DFT results

Formula; Symmetry; System; Theory; Remark; Result
cubic gallium arsenide; No. 216; Zn interstitial at the perfect screw (0°) dislocation, Burgers vector 1/2⟨110⟩, line along ⟨110⟩, core structure: glide set, reconstructed with a double period, one defect per 16.0 Å of line; DFT (r2SCAN); -; "d_NN(Zn) at the dislocation core, q = 0 2.38 angstrom; Löwdin charge on Zn at the dislocation core in charge state 0 1.21 e; distance r from the core center, most stable site, charge state 0 0.8 angstrom; percentage excess in Voronoi volume, in the pristine core, at its preferred site in charge state 0 5.5 %"
additional zinc atom in the amorphous SnO₂ matrix; -; charge +2 e, most stable site in each amorphous cell, cell-averaged; DFT (r2SCAN); "this method missed its lab check; a learned potential made the glass"; minimum interatomic distance to Zn 1.90 angstrom